DFT results

| compound | case | method | remark | initial-state part of the Ga 2p shift (relative to the same atom without the defect) [eV] | final-state (screening) part of the Ga 2p shift (relative to the same atom without the defect) [eV] |
|---|---|---|---|---|---|
| pseudomorphic Al0.25Ga0.75N/GaN(0001) | Ga atom (bonded to 3 N at 1.96 to 2.00 Å; 1.9 Å from the defect's centre; 0.9 Å into the Al0.25Ga0.75N from the interface at the N face (000-1) of GaN) at an N vacancy (charge 0; spin moment 1 μB; 1.6 Å into the Al0.25Ga0.75N from the interface at the N face (000-1) of GaN) in a stack | PBEsol ΔSCF on HSE06 geometries | atoms' shifts narrowly missed their lab check; one small model of the interface; the alloy is an ordered stand-in | 0.29 | -0.59 |